Calculated properties

reaction dmbd* + O* → CH3C(CH)C(CH2)CH3* + OH* on Ru(0001), dmbd: 2,3-dimethylbutadiene by harmonic transition-state theory on r2SCAN+rVV10//rev-vdW-DF2 (remark: the same calculation in rev-vdW-DF2 missed its lab check on barriers) -> log10(kf/s⁻¹) at 200 °C, per site at unit coverages -0.5, log10(kf/s⁻¹) at 300 °C, per site at unit coverages 1.9, log10(kf/s⁻¹) at 400 °C, per site at unit coverages 3.6, log10 of the reverse rate coefficient in s⁻¹ per surface site at 300 °C, for unit coverages of the reacting species 4.2
decomposition of surface-bound HCOOH to surface-bound COOH and H on Rh(111) with 3.0 coadsorbed CH₂CHCH₂ per nm², 1.01 nm² cell by harmonic transition-state theory on r2SCAN+rVV10//rev-vdW-DF2 (remark: the same calculation in rev-vdW-DF2 missed its lab check on clean surfaces' barriers; the slab's lower magnetic state isn't used) -> log10(kf/s⁻¹) at 200 °C 11.4, log10(kf/s⁻¹) at 300 °C 11.7, log10(kf/s⁻¹) at 400 °C 11.9, log10 of the reverse rate coefficient in s⁻¹ per surface site at 300 °C, for unit coverages of the reacting species 2.8
reaction Mo((CH3)3CN)2(N(CH3)2)2* → Mo(CH3C(CH2)(CH3)N)((CH3)3CN)(N(CH3)2)2* + H* on Mo(110) precovered with 4.6 H per nm², 1.75 nm² cell by harmonic transition-state theory on r2SCAN+rVV10//rev-vdW-DF2 (remark: the same calculation in rev-vdW-DF2 missed its lab check on clean surfaces' barriers; may be too fast, as any rise to the separated fragments isn't counted) -> log10(kf/s⁻¹) at 200 °C 5.5, log10(kf/s⁻¹) at 300 °C 6.7, log10(kf/s⁻¹) at 400 °C 7.6, log10 of the probability of reaction per impinging gas molecule at 300 °C, provided the layer does not block it 0.0
dissociation step *CH₃N(CH)NH₂ → *CH₃NCH + *NH₂ on the (0001) facet of Co by harmonic transition-state theory on rev-vdW-DF2 (remark: this method missed its lab check on barriers) -> log10(kf/s⁻¹) at 200 °C 9.4, log10(kf/s⁻¹) at 300 °C 10.1, log10(kf/s⁻¹) at 400 °C 10.6, log10 of the reverse rate coefficient in s⁻¹ per surface site at 300 °C, for unit coverages of the reacting species -4.9
formation of cyclo[CH₂CH₂CH₂CH₂CH₂CH]* and H* from cyclo[CH₂CH₂CH₂CH₂CH₂CH₂]* on the Si termination of tetragonal WSi₂(112) by harmonic transition-state theory on rev-vdW-DF2 (remark: this method missed its lab check on barriers) -> log10(kf/s⁻¹) at 200 °C -0.2, log10(kf/s⁻¹) at 300 °C 1.9, log10(kf/s⁻¹) at 400 °C 3.5, log10 of the reverse rate coefficient in s⁻¹ per surface site at 300 °C, for unit coverages of the reacting species -5.2, reactive sticking coefficient at 300 °C (log10) -9.6
reaction IrO(MeCp)* → IrO* + (MeCp)* on Ir(111) by harmonic transition-state theory on optB88-vdW//rev-vdW-DF2 (remark: the same calculation in rev-vdW-DF2 missed its lab check on barriers; the path may rise further; only an estimate, as no saddle converged) -> log10(kf/s⁻¹) at 200 °C 4.2, log10(kf/s⁻¹) at 300 °C 6.0, log10(kf/s⁻¹) at 400 °C 7.2, log10 of the reverse rate coefficient in s⁻¹ per surface site at 300 °C, for unit coverages of the reacting species 1.0
SiClF₃* → SiClF₂* + F* on C49 TiSi₂(021) (Si-terminated, a < c < b setting) by harmonic transition-state theory on rev-vdW-DF2 (remark: this method missed its lab check on barriers; DFT didn't follow the whole path) -> log10(kf/s⁻¹) at 200 °C 6.4, log10(kf/s⁻¹) at 300 °C 7.3, log10(kf/s⁻¹) at 400 °C 8.0, log10 of the reverse rate coefficient in s⁻¹ per surface site at 300 °C, for unit coverages of the reacting species 3.4, reactive sticking coefficient at 300 °C (log10) -6.6
reaction Al(EtCp)(CH3)* → Al(EtCp)* + CH3* on Al/Ir-terminated IrAl(110) by harmonic transition-state theory on rev-vdW-DF2 (remark: this method missed its lab check on barriers; close to its periodic image, so may depend on the cell's size; a lower path, on which other bonds change too, may exist; a much lower path may exist) -> log10(kf/s⁻¹) at 200 °C -6.7, log10(kf/s⁻¹) at 300 °C -3.5, log10(kf/s⁻¹) at 400 °C -1.3, log10 of the reverse rate coefficient in s⁻¹ per surface site at 300 °C, for unit coverages of the reacting species -1.4
reaction Cu(Cp)* + H* → Cu* + CpH* on Al-terminated θ-CuAl2(001) by harmonic transition-state theory on r2SCAN+rVV10//rev-vdW-DF2 (remark: the same calculation in rev-vdW-DF2 missed its lab check on barriers; the saddle is only one stage's, and another may be higher; DFT didn't follow the whole path) -> log10(kf/s⁻¹) at 200 °C, per site at unit coverages 3.5, log10(kf/s⁻¹) at 300 °C, per site at unit coverages 5.0, log10(kf/s⁻¹) at 400 °C, per site at unit coverages 6.1
decomposition of chemisorbed or physisorbed ScHI₂ to surface-bound ScI₂ and H on Al/Sc-terminated Al₃Sc(111) by harmonic transition-state theory on RPBE//rev-vdW-DF2 -> log10(kf/s⁻¹) at 200 °C 11.9, log10(kf/s⁻¹) at 300 °C 12.1, log10(kf/s⁻¹) at 400 °C 12.3, log10 of the reverse rate coefficient in s⁻¹ per surface site at 300 °C, for unit coverages of the reacting species 11.1
reaction BC* → B* + C* on Al-terminated γ-TiAl(110) by harmonic transition-state theory on r2SCAN+rVV10//rev-vdW-DF2 (remark: the same calculation in rev-vdW-DF2 missed its lab check on barriers; the slab's lower magnetic state isn't used) -> log10(kf/s⁻¹) at 200 °C -0.1, log10(kf/s⁻¹) at 300 °C 2.2, log10(kf/s⁻¹) at 400 °C 3.9, log10 of the reverse rate coefficient in s⁻¹ per surface site at 300 °C, for unit coverages of the reacting species 6.1
the reaction CH3C* → CH2C* + H* on Ru/Si-terminated CsCl-type RuSi(110) by harmonic transition-state theory on RPBE//rev-vdW-DF2 -> log10(kf/s⁻¹) at 200 °C 7.2, log10(kf/s⁻¹) at 300 °C 8.2, log10(kf/s⁻¹) at 400 °C 8.8, log10 of the reverse rate coefficient in s⁻¹ per surface site at 300 °C, for unit coverages of the reacting species 9.1